DFT results

Compound; Space group; Case; Method; Remark; Result
Sn5GeSi4C2; #8; -2% (001) biaxial strain; r2SCAN; -; lowest optical phonon at the zone centre (negative if imaginary) 59.32 cm⁻¹
CsNaMg2As2; #99; -; LDA; -; calculated band gap 0.78 eV
Mo2VRh; #123; -; r2SCAN; -; volume 14.5 Å³ per atom
Sc3Ru2Al; P4/mmm; -; r2SCAN; -; volume 17.4 Å³ per atom
ZrO2; P42/nmc; +2% biaxial strain in the (100) plane, other dimensions held; rigid-ion Morse (force field); doubtful; "energy relative to the unstrained cell 18.08 meV/atom; mean in-plane stress, positive in tension 12.43 GPa"
Ga2BP3; #119; -; AM05; -; hole mass (harmonic mean over directions) 0.243 m_e
HfPtSSe3; #156; +3% (0001) biaxial strain; r2SCAN+D3(BJ); -; lowest optical phonon at the zone centre (negative if imaginary) 23.50 cm⁻¹
VMo; P4/nmm; 4 + 4 superlattice; HSE06; -; volume 14.2 Å³ per atom